hydroxylated bixbyite Y2O3(111), with 3.1 bridging OH per nm², C atom (in C5HF6O2; bonded to 3 F and C; one of 2 alike) of reacted hexafluoroacetylacetone (enol) (split into C5HF6O2 (on Y) and H (on O)), coverage 0.52 per nm² by PBEsol ΔSCF on r2SCAN+rVV10 geometries (remark: not checked against measurements; other products may be lower; less sure, as electrons probably drifted into a level that the hole pulls down) → core-level C 1s binding-energy shift (relative to C bonded to 3 F and C in gaseous Hhfac, a mean over 2 such atoms) -2.06 eV
adsorbate-free Cu(111), C atom (bonded to 2 H, C and Ru) of intact adsorbed RuCpEt(CO)2, areal coverage of 1.14 per square nanometer by PBEsol ΔSCF on r2SCAN+rVV10 geometries (remark: not checked against measurements) → core-level C 1s binding-energy shift (relative to C bonded to 2 H, C and Ru in gaseous RuCpEt(CO)2, after adding the adsorbate-free surface's work function) -0.48 eV
hydroxylated α-cristobalite SiO2(101) (single silanols, 4.9 OH/nm²), C atom (in C2H6GaO3; bonded to 3 H and O) of the adsorbed product of the step O-GaMe2* + O3 → O-GaMe(OOOMe)* (earlier: GaMe3 binds at O-H and loses Me as CH4), areal coverage of 0.61 per square nanometer by r2SCAN ΔSCF on r2SCAN+rVV10 geometries (remark: not checked against measurements; the product may have lower forms) → core-level C 1s binding-energy shift (relative to C bonded to 3 H and Ga in gaseous GaMe3) 1.95 eV, initial-state part of the C 1s shift (relative to C bonded to 3 H and Ga in gaseous GaMe3) 2.12 eV, final-state (screening) part of the C 1s shift (relative to C bonded to 3 H and Ga in gaseous GaMe3) -0.17 eV
clean monoclinic ZrO2(-111) slab, C atom (in C5HF6O2; bonded to 3 F and C; one of 2 alike) of reacted hexafluoroacetylacetone (enol) (split into C5HF6O2 (on Zr) and H (on O)), areal coverage of 0.75 per square nanometer by r2SCAN ΔSCF on r2SCAN+rVV10 geometries (remark: not checked against measurements; other products may be lower) → core-level C 1s binding-energy shift (relative to C bonded to 3 F and C in gaseous Hhfac, a mean over 2 such atoms) -1.20 eV, initial-state part of the C 1s shift (relative to C bonded to 3 F and C in gaseous Hhfac, a mean over 2 such atoms) -0.02 eV, final-state (screening) part of the C 1s shift (relative to C bonded to 3 F and C in gaseous Hhfac, a mean over 2 such atoms) -1.18 eV